{"compound": "Tl2LiSbI6", "space_group": "Fm-3m", "system": "on the lattice of Cs2LiSbI6", "method": "LDA", "remark": "doubtful", "hole conductivity effective mass (directional harmonic mean) [m_0]": 0.711}
{"compound": "monoclinic HZO", "space_group": "P2_1/c, No. 14", "method": "MACE-MPA-0+D3(BJ) (machine-learned potential)", "volume [Å³ per atom]": 12.9}
{"compound": "hexagonal BaScGeH", "space_group": "P-6m2, No. 187", "method": "PET-MAD-S 1.6+D3(BJ) (machine-learned potential)", "ΔE_f [eV atom⁻¹]": -0.72}
{"compound": "zinc-blende aluminium phosphide", "system": "-3% biaxial strain parallel to (110)", "method": "GGA-PBE", "volume [Å³ per atom]": 20.0}
{"compound": "monoclinic Rb3Ge3Br2ClI6", "space_group": "Cm, No. 8", "system": "-1.5% biaxial strain parallel to (001)", "method": "GGA-PBEsol", "volume [Å³ per atom]": 36.4}
{"compound": "trigonal Sc2GaN3", "space_group": "P-3m1, No. 164", "method": "PET-OMAD-S (machine-learned potential)", "ΔE_f [eV atom⁻¹]": -1.44}
{"compound": "In2Al2P3As", "space_group": "Pm", "method": "GGA-PBEsol", "bulk modulus [GPa]": 72}
{"compound": "trigonal ZrSiC2", "space_group": "P3m1, No. 156", "method": "GGA-PBEsol", "theoretical E_g [eV]": 1.03}
{"compound": "rhombohedral Zn2BiBr", "space_group": "R3m, No. 160", "method": "PBEsol+D3(BJ)", "remark": "doubtful: it includes the strain energy of another functional's geometry", "ΔE_f [eV atom⁻¹]": -0.04}
{"compound": "Na2MgPbO4", "space_group": "I-4m2", "system": "at 3 GPa", "method": "MACE-MPA-0 (machine-learned potential)", "bulk modulus [GPa]": 93}
{"compound": "tetragonal TaCrC2", "space_group": "P4/mmm, No. 123", "method": "r²SCAN", "average DOS within approximately ±0.2 eV of the Fermi level [states/eV per atom]": 0.212, "avg. Fermi velocity v_F [10⁵ m/s]": 5.998, "spin polarisation near the Fermi level [%]": 20.60, "max. atomic spin moment m_s [Bohr magnetons]": 2.292}
{"compound": "orthorhombic Sr2BiCrO5", "space_group": "Ima2, No. 46", "method": "PBE+U", "ΔE_f [eV atom⁻¹]": -2.34}
{"compound": "tetragonal Hf2Zr3CN4", "space_group": "I4mm, No. 107", "system": "+1% [110] uniaxial strain", "method": "revTPSS", "average DOS within approximately ±0.2 eV of the Fermi level [states/eV per atom]": 0.305}
{"compound": "orthorhombic HfZr2GeO8", "space_group": "Pmm2, No. 25", "method": "GGA-PBE", "remark": "doubtful: it includes the strain energy of another functional's geometry", "ΔE_f [eV atom⁻¹]": -2.97}
{"compound": "orthorhombic ZrGe2SiO8", "space_group": "Pmmm, No. 47", "method": "HSE", "theoretical minimum direct band gap [eV]": 2.899}
{"compound": "titanium ditelluride", "system": "two-dimensional structure", "method": "RPBE", "work function φ [eV]": 4.80}
{"compound": "rhombohedral HfZrN2", "space_group": "R-3m, No. 166", "method": "PET-OMat-S (machine-learned potential)", "volume [Å³ per atom]": 11.9}
{"compound": "GaAlP2", "space_group": "P3m1", "system": "-0.8% uniaxial strain along [0001]", "method": "GFN1-xTB (tight binding)", "frequency of the lowest Γ-point optical mode (negative values denote imaginary frequencies) [1/cm]": 80.43}
{"compound": "trigonal MoNbN2", "space_group": "P321, No. 150", "method": "GGA-PBEsol", "average DOS within approximately ±0.4 eV of the Fermi level [states/eV per atom]": 0.532}
{"compound": "tetragonal SrMgSi", "space_group": "P4/nmm, No. 129", "method": "GGA-PBEsol", "volume [Å³ per atom]": 25.2}
{"compound": "SrInAl2As", "space_group": "P3m1", "method": "GGA-PBEsol", "volume [Å³ per atom]": 25.2}
{"compound": "rhombohedral V3NiSi4", "space_group": "R3, No. 146", "method": "GGA-PBE", "volume [Å³ per atom]": 12.9}
{"compound": "monoclinic Pt5RuGe2Si", "space_group": "Pm, No. 6", "method": "r²SCAN", "average DOS within approximately ±0.2 eV of the Fermi level [states/eV per atom]": 0.503}
{"compound": "hexagonal LaCrGe3", "space_group": "P6_3/mmc, No. 194", "system": "NM calculation", "method": "LDA", "remark": "doubtful: it includes the strain energy of another functional's geometry", "ΔE vs. ferromagnetic start [meV per Cr atom]": 28.39}